## Gd/Sc co-doped ZrO₂ (3.12/3.12 cat.%, antipolar o-phase, Pbca) with 1.56% of its O sites vacant for charge balance, stress-free, Zr₃₀GdScO₆₃ SQS supercell, one configuration
r2SCAN meta-GGA results
remark: not checked against measurements
relative energy (polar Pca2_1 phase = 0): -5.9 meV per formula unit

## Ce-doped Pbcn HfO₂ (9.38 cat.% Ce), stress-free, Hf₂₉Ce₃O₆₄ SQS supercell, one configuration
GGA-PBEsol results
remark: not checked against measurements
relative energy (polar Pca2_1 phase = 0): 59.3 meV per formula unit

## Al/Si co-doped ZrO₂ (12.5/6.25 cat.%, antipolar o-phase, Pbca) with 3.12% of its O sites vacant for charge balance, stress-free, Zr₂₆Al₄Si₂O₆₂ SQS supercell, one configuration
HSE06 on r2SCAN+rVV10 geometries results
remark: not checked against measurements; the polar phase is strongly distorted
relative energy (polar Pca2_1 phase = 0): -26.6 meV per formula unit

## monoclinic (P21/c) Hf0.5Zr0.5O2 with Yb on 18.8% of the cation sites and compensating vacancies on 4.69% of the O sites, stress-free, one quasi-random Hf13Zr13Yb6O61 cell
r2SCAN meta-GGA results
remark: not checked against measurements; the polar phase is strongly distorted; the monoclinic phase is strongly distorted
relative energy (polar Pca2_1 phase = 0): -28.5 meV per formula unit

## Sc-Ta co-doped Pbcn ZrO₂ (6.25 cat.% Sc, 6.25 cat.% Ta), stress-free, Zr₂₈Sc₂Ta₂O₆₄ SQS supercell, one configuration
r2SCAN+rVV10 results
remark: not checked against measurements
relative energy (polar Pca2_1 phase = 0): 89.6 meV per formula unit

## O-deficient, Dy-doped monoclinic HfO₂ (P21/c), 6.25% of cation sites holding Dy and 1.56% of O sites empty for charge neutrality, stress-free, Hf₃₀Dy₂O₆₃ SQS supercell, one configuration
r2SCAN+rVV10 results
remark: not checked against measurements
relative energy (polar Pca2_1 phase = 0): -32.8 meV per formula unit

## monoclinic (P21/c) ZrO2 with Y on 12.5% of the cation sites, Ti on 6.25% of the cation sites and compensating vacancies on 3.12% of the O sites, stress-free, one quasi-random Zr26Y4Ti2O62 cell
GGA-PBEsol results
remark: not checked against measurements; the polar phase is strongly distorted
relative energy (polar Pca2_1 phase = 0): -27.9 meV per formula unit

## O-deficient, Ba-doped monoclinic HfO₂ (P21/c), 6.25% of cation sites holding Ba and 3.12% of O sites empty for charge neutrality, stress-free, Hf₃₀Ba₂O₆₂ SQS supercell, one configuration
HSE06 on r2SCAN+rVV10 geometries results
remark: not checked against measurements
relative energy (polar Pca2_1 phase = 0): -26.4 meV per formula unit

## antipolar orthorhombic (Pbca) ZrO2 with Yb on 6.25% of the cation sites and compensating vacancies on 1.56% of the O sites, stress-free, one quasi-random Zr30Yb2O63 cell
DFT-LDA results
remark: not checked against measurements
relative energy (polar Pca2_1 phase = 0): -9.0 meV per formula unit

## Y/Ta co-doped tetragonal ZrO₂ (P42/nmc) with 12.5% Y and 12.5% Ta on the cation sites, stress-free, Zr₂₄Y₄Ta₄O₆₄ SQS supercell, one configuration
r2SCAN+rVV10 results
remark: this method missed its lab check
relative energy (polar Pca2_1 phase = 0): -11.7 meV per formula unit

## monoclinic (P21/c) ZrO₂ with Gd on 3.12% of cation sites and F on 1.56% of anion sites, stress-free, Zr₃₁GdO₆₃F SQS supercell, one configuration
DFT-LDA results
remark: not checked against measurements
relative energy (polar Pca2_1 phase = 0): -35.1 meV per formula unit

## tetragonal (P42/nmc) Hf0.5Zr0.5O2 with Al on 6.25% of the cation sites, Ge on 3.12% of the cation sites and compensating vacancies on 1.56% of the O sites, stress-free, one quasi-random Zr15Hf14Al2GeO63 cell
r2SCAN meta-GGA results
remark: the same calculation in r2SCAN+rVV10 missed its lab check; the tetragonal cell is distorted, and is tetragonal only on average
relative energy (polar Pca2_1 phase = 0): -19.6 meV per formula unit